yttrium aluminum nitride YAl₃N₄ (Cm), Ba dopant on an Al site (Ba_Al), ordered compound, not a random alloy, Wyckoff site 2a, 4 × N at d_avg = 1.96 Å
functional: DD-RSH-CAM
distance from the Ba atom to its nearest neighbour, N (charge +1): 2.46 Å
displacement of the Ba atom from the lattice site (charge +1): 0.11 Å
distance from the Ba atom to its nearest neighbour, N (charge 0): 2.48 Å
displacement of the Ba atom from the lattice site (charge 0): 0.17 Å
distance from the Ba atom to its nearest neighbour, N (charge -1): 2.48 Å
displacement of the Ba atom from the lattice site (charge -1): 0.10 Å